First-principles data

According to DFT (PBEsol), a neutral Mo-on-Ti antisite (Mo$_{\mathrm{Ti}}$) in TiMo$_3$N$_4$ [P6$_3$/mmc] (32-site supercell) has an average outward relaxation of the first-neighbor shell around the defect of 0.015 Å and a max. displacement of host atoms of 0.023 Å.
According to PW91, SnGeSiN$_4$ [P2$_1$/m] has a theoretical largest E$_g$ near the Fermi energy of 1.776 eV and a theoretical E$_{LUMO}$ − E$_{HOMO}$ of 1.776 eV.
At the MACE-MPA-0 (machine-learned potential) level, the (001) surface of HfGe2 [Cmcm] (5.6 Å film) shows a surface energy γ of 1.44 J m⁻².
At the r²SCAN0 level, Ba$_2$NaAgCu$_2$O$_4$ [P$\bar{1}$] shows a theoretical bandgap energy of 3.93 eV.
According to HSE06@PBE, the (100) surface of orthorhombic ZnSiN2 [Pna21] (10.5 Å film) has an electron affinity χ of 3.08 eV.
According to DFT (PBEsol), Sb incorporated on the Ti sublattice (Sb$_{\mathrm{Ti}}$) in cubic perovskite SrTiO$_3$ (on 1 of 7 sublattice sites) (remark: doubtful) has a total spin moment m$_s$ of the cell of 0.356 Bohr magnetons and a maximum site-projected spin moment of 0.055 Bohr magnetons.
At the DFT (PBE) level, a neutral Na vacancy (3-fold site) in Na6GeSe [P-6m2] (24-atom cell, from the pure elements) shows a formation enthalpy of -0.40 eV.
According to HSE06@PBE, the (11$\bar{2}$0) surface plane of Li$_2$NbBiO$_6$ [R$\bar{3}$] (thickness t = 10.5 Å) has an ionization energy of 8.39 eV.
At the PET-OMAD-S (machine-learned potential) level, ordered Sr$_{0.5}$Ca$_{0.5}$ [Pmma] shows an enthalpy of mixing ΔH$_{mix}$ with respect to pure P63/mmc strontium and P63/mmc calcium of 11.75 meV/atom.
According to DFT (PBEsol), CsK$_3$Ag$_2$Bi$_2$ [Pm] has an enthalpy of formation of -0.34 eV per atom.
At the DFT (PBE) level, NaAuO$_2$ [C2/m] shows a shortest nearest-neighbor distance of 2.057 Å.
At the PET-OMAD-S+D3(BJ) (machine-learned potential) level, ordered Sc$_{0.6}$Ga$_{0.4}$N [C2/m] shows a B$_0$ of 219 GPa.
According to DFT (PBE), the (1 1 0) surface plane of WGeSi [I4mm] (thickness t = 9.3 Å) has an average distance from each atom to its closest neighbor of 2.561 Å, a distance between the top and bottom atomic planes of the slab of 7.385 Å and a shortest nearest-neighbor distance of 2.509 Å.
At the HSE06@PBE level, Mg2CdO3 [P-3m1] shows a theoretical minimum vertical band gap of 3.559 eV.
According to DFT (PBEsol), CaSn$_3$Se$_2$S$_2$ [P4/mmm] has a B$_0$ of 58 GPa.
At the r2SCAN meta-GGA level, a neutral Al-on-In antisite (site 1 of 2) in In2AlN3 [P3m1] (24-atom cell, from the pure elements) shows a formation enthalpy of -3.08 eV.